Calculated properties

Calculations on a neutral vacancy on the antimony sublattice in Sc2Ti2BiSb (I4mm, No. 107) (30-atom cell, from the pure elements) with MACE-MPA-0 (machine-learned potential) yield a formation energy of 3.66 eV.
With optB88-vdW, we obtain for Hf2TaSSe5 (P3m1, No. 156) a density of states within about 0.4 eV of the Fermi level of 0.267 states/eV per atom.
With DFT (r2SCAN), we obtain for K2N2F (P-1) a density of states within about 0.4 eV of the Fermi level of 0.379 states/eV per atom.
Calculations on Co substituting for Ti in Ti2AlC MAX phase (P63/mmc) (1 in 16) with hybrid DFT (HSE06) yield a substitution energy of 3.25 eV.
With DFT (PBEsol), we obtain for the (1 0 0) surface plane of Ag13In2 (P-1, No. 2) (9.9 Å film) a work function of 4.36 eV.
Calculations on a neutral vacancy on the niobium sublattice (site 1 of 2) in PtTiNb2S8 (P3m1, No. 156) (36-atom cell) with r²SCAN+D3(BJ) yield a density of states within about 0.4 eV of the Fermi level of 0.388 states/eV per atom.
Calculations on S substituting for N (site 5 of 6) in Zn3Al2Zr3N8 (Cm) (1 in 16) with DFT (r2SCAN) yield a lattice constant a of 11.44 Å, a lattice constant b of 6.892 Å, a lattice constant c of 5.365 Å, a mean distance from the doped site to its 4 nearest neighbours of 2.315 Å and a change in volume per atom of 2.849 %.
With MS-PBEl, we obtain for the (1 0 0) surface plane of Pb4CdS5 (I4/m, No. 87) (9.2 Å film) (remark: doubtful: it includes the strain energy of another functional's geometry) a surface energy of 0.24 J/m2.
With SevenNet-l3i5 (machine-learned potential), we obtain for RuAg6Pd2 (Immm, No. 71) a volume of 17.1 Å³/atom.
With r²SCANh, we obtain for a neutral vacancy on the aluminum sublattice (next to 1 N) in Ga4Al3N3P4 (Cm, No. 8) (42-atom cell) (remark: doubtful: the moment doesn't fit the electron count, so bands are partly filled on this k-mesh) a net spin moment of the cell of 0.500 μB and a largest spin moment on one atom of 0.147 μB.
Calculations on zirconium substituting for molybdenum in AlB2-type molybdenum diboride (25% Zr) with LDA (VWN) yield a density of states within about 0.4 eV of the Fermi level of 0.406 states/eV per atom.
Calculations on a neutral As vacancy (3-fold site) in Ba2MgAl2As4 (C2/m) (36-atom cell) with DFT (r2SCAN) yield a mean outward shift of the defect site's first shell of neighbours of -0.169 Å and a largest shift of a host atom of 0.334 Å.
With SOGGA, we obtain for Y8Sb3PTe4 (R-3m, No. 166) a density of states within about 0.4 eV of the Fermi level of 0.399 states/eV per atom.
Calculations on cobalt substituting for vanadium (site 1 of 2) in divanadium trioxide (Ia-3, No. 206) (1 in 16) with hybrid DFT (HSE06) (remark: doubtful: the run may have ended in a false, metastable or unconverged electronic or spin state) yield a density of states within about 0.4 eV of the Fermi level of 0.028 states/eV per atom, a spin polarisation near the Fermi level of 100 %, a net spin moment of the cell of 30 μB and a largest spin moment on one atom of 1.674 μB.
Calculations on Hf2PdH2 (I4/mmm) with rMS-RPBEl yield a density of states within about 0.2 eV of the Fermi level of 0.661 states/eV per atom.
Calculations on Hf2ZrTi3In2 (Fmmm, No. 69) with PET-OMat-S (machine-learned potential) yield a formation energy of -0.12 eV/atom.
Calculations on Mg2HgSe3 (Cc, No. 9) with DFT (r2SCAN) yield a formation energy of -1.05 eV/atom.
With hybrid DFT (HSE06), we obtain for ZrV2B2 (I4/mmm, No. 139) a density of states within about 0.4 eV of the Fermi level of 0.375 states/eV per atom.
With OFR2, we obtain for ordered Cd0.75Hg0.25Te (Amm2, No. 38) a theoretical widest gap near the Fermi level of 0.344 eV and a theoretical gap between filled and empty levels of 0.344 eV. Measurements on Cd0.75Hg0.25Te (alloy, F-43m) find an optical gap of 1.03 eV (film, electrodeposited, annealed at 300 C, optical absorption).
With PET-OMAD-S (machine-learned potential), we obtain for the (11-20) surface plane of BaSrSeTe (R3m, No. 160) (4.6 Å film) a surface energy of 0.48 J/m2.
Calculations on Li substituting for Ag in AgAsO3 (R-3) (1 in 8) with r²SCAN0 yield a theoretical widest gap near the Fermi level of 3.426 eV and a theoretical gap between filled and empty levels of 3.426 eV.
Calculations on the (1 1 0) surface plane of YMoN3 (Pmc2_1, No. 26) (12.1 Å film) with HSE12s yield a theoretical band gap of 2.33 eV.
Calculations on a neutral vacancy on the cadmium sublattice (site 2 of 2) in ordered Mg0.25Cd0.75Te (I-42m, No. 121) (32-atom cell, from the pure elements) with AM05 (remark: doubtful: it includes the strain energy of another functional's geometry) yield a formation energy of 2.54 eV.
Calculations on IrSbTe (Pca2_1, No. 29) with DFT (PBEsol) yield a volume of 21.9 Å³/atom.